Computed values

C$_8$H$_9$NSe [P-1] (biaxially strained by +1.5% in the (001) plane, cell otherwise fixed) was studied in HSEsol, where its electron band mass equals 1.38 m_0.
Within HSE06, NbPt$_2$Al$_3$ [P4/mmm] is found to have a heat of formation of -0.88 eV/atom.
Within r²SCAN, SrMgAl$_4$ [F-43m] is found to have a wavenumber of the lowest-lying optical phonon at the Brillouin zone centre (negative if imaginary) of 134.3 1/cm.
Within TASK, CdPo [F-43m] is found to have a theoretical minimum direct energy gap of 0.485 eV.
A two-dimensional crystal of SnCdSe$_2$ was studied in r²SCAN (remark: doubtful), where its EA equals 4.37 eV.
CS$_2$ [P4$_2$/mnm] (pressurized to 2 GPa) was studied in HISS, where its electron band mass equals 0.77 m_0.
Fe6PtPd [Fm-3m] (+1% uniaxial strain along [001]) was studied in PBEsol, where its D$_{calc}$ equals 10.68 g/cc, its average nearest-neighbor distance equals 2.584 Å, its minimum first-shell distance around Pd equals 2.584 Å, its longest Pd bond length in the first coordination shell equals 2.603 Å and its mean lateral strain ε$_{lat}$ equals -0.444 %.
RbAgF$_6$ [R-3] was studied in PBEsol, where its elastic stiffness c44 equals 4.27 GPa, its isotropic Poisson ratio (VRH) equals 0.301, its isotropic aggregate V$_P$ equals 2.468 km s⁻¹, its polycrystalline shear wave velocity equals 1.318 km s⁻¹ and its Debye temperature derived from elastic moduli equals 174.7 K.
MoTaNb$_2$W$_4$ [C2/m] was studied in PET-OMat-S (machine-learned potential), where its wavenumber of the lowest-lying optical phonon at the Brillouin zone centre (negative if imaginary) equals 136.5 1/cm.
SrInVF$_6$ [P312] was studied in HSE06, where its volume per atom equals 19.3 Å3/atom.
MnNiZn$_4$Cd$_2$ [P4/mmm] was studied in r²SCAN, where its near-Fermi-level density of states (DOS, window half-width ≈ 0.2 eV) equals 0.337 states/eV per atom, its spin polarization around the Fermi energy equals -13.35 % and its maximum site-projected spin moment equals 3.707 μ_B.
Co$_4$PtNi [P-6m2] was studied in PBEsol, where its volume per atom equals 11.5 Å3/atom.
Within TASK, Fe2Al3 [P-3m1] (on the lattice of Fe2Ga3) is found to have a magnetic moment per atom of 0.88 Bohr magnetons per atom.
Within r²SCAN, ordered RbCuS$_{0.5}$Te$_{0.5}$ [Amm2] (uniaxial [010] strain of -1.5%) is found to have a strain energy per atom of 0.530 meV atom⁻¹ and an axial stress under uniaxial loading (tensile positive) of -0.276 GPa.
Within r²SCAN+rVV10, Mo$_3$Se$_2$S$_2$Te$_2$ [Cm] is found to have a theoretical minimum direct energy gap of 1.311 eV.
Within r²SCAN, MoCr$_5$AlGa [Pmm2] is found to have a volume per atom of 12.4 Å3/atom.